Simulation summary

Formula, Symmetry, Functional, Formation energy [eV per atom]
La6GaSi2, "Immm, #71", r2SCAN, -0.55